{"formula": "HgTi3C", "sg": "No. 221", "xc": "isotropic Eliashberg theory in PBEsol", "T_c (isotropic Migdal–Eliashberg) [K]": 0.0}